Calculated properties

## Ge2PbC3 (P3m1), neutral carbon vacancy (site 2 of 3), 24-atom cell, from the pure elements
TPSS results
remark: doubtful: it includes the strain energy of another functional's geometry
defect formation energy: -3.04 eV

## pyrite-type GeO2, neutral germanium vacancy, 24-atom cell, O-rich
PBEsol results
defect formation energy: 5.26 eV

## AgIrSi2 (Pmn2_1), neutral silicon self-interstitial, 32-atom cell, from the pure elements
r2SCAN results
remark: doubtful: it includes the strain energy of another functional's geometry
defect formation energy: 1.53 eV

## Al2GaPAs2 (P3m1), neutral antisite aluminum on the phosphorus sublattice, 24-atom cell, from the pure elements
LDA results
remark: doubtful: it includes the strain energy of another functional's geometry
defect formation energy: 3.73 eV